Simulation summary

r2SCAN predicts that Co2 Li1 Mo1 N4 (I-42m) has a rigidity modulus of 52 GPa and an E of 137 GPa. HSE06 gives CaCd2Cl6 (C2/m) a calculated smallest direct band-gap energy E_g,dir of 5.38 eV and a calculated band-gap energy (incl. SOC) of 5.23 eV. r2SCAN+U gives Mn2 O5 Si1 (P-1) an E_form of -2.36 eV/atom. r2SCAN+U predicts that CuCoB2O5 (P-1) has a V/N of 9.8 A^3/atom.